Calculated properties

a mean-field microkinetic model on optB88-vdW//rev-vdW-DF2 (worse than guessing on published processes) predicts that Ir growth on Ir(211) by thermal ALD with alternating Ir(EtCp)(chd) and O2 pulses (doses: 10 Pa for 2 s then 100 Pa for 10 s, with 5 s purges, chd: 1,3-cyclohexadiene) (remark: this model missed its lab check; every site acts as a step edge in the model; the precursor already loosens a ligand as it lands; the model has no sink for the precursor's carbon, so any that stays limits growth; crowding rests on a rough rule; no growth of Ir, with solid IrO2 favoured; that may be false, as this functional puts deposition too far uphill; not yet steady; a gap in growth may be false, as a full layer can jam in the model) has a net Ir growth per cycle (300 °C) of 0.088 atoms/nm².